Simulation summary

[hybrid DFT (HSE06)] Rb2AgInCl6 double perovskite: calculated electronic band gap = 2.33 eV
[hybrid DFT (HSE06)] AgMgF6 (space group P-1, no. 2): calculated electronic band gap = 2.10 eV
[DFT (r2SCAN)] CrCo5Ga4 (space group P4/mmm): calculated electronic band gap = 0.00 eV
[hybrid DFT (HSE06)] Sc4BiSb3 (space group I4/mmm): calculated electronic band gap = 0.00 eV
[hybrid DFT (HSE06)] Eu2GeMoO8 (space group I-4, no. 82): calculated electronic band gap = 3.06 eV
[hybrid DFT (HSE06)] Ag2BiGeS4 (space group Pmn2_1, no. 31): calculated electronic band gap = 0.00 eV
[DFT (r2SCAN)] CaMgPt2Si2 (space group P-3m1, no. 164): calculated electronic band gap = 0.00 eV
[r2SCAN+rVV10] Cs2ThCl4F2 (space group C2/m, no. 12): calculated electronic band gap = 5.67 eV
[hybrid DFT (HSE06)] C12H16MgO8 (space group P2_1/c, no. 14): calculated electronic band gap = 4.62 eV
[hybrid DFT (HSE06)] CsLiSnBr6 (space group P312, no. 149): calculated electronic band gap = 3.15 eV
[hybrid DFT (HSE06)] C12H16NiO2S8 (space group P-1, no. 2): calculated electronic band gap = 0.96 eV
[hybrid DFT (HSE06)] Hg(SeH)Br (space group Cm, no. 8): calculated electronic band gap = 2.10 eV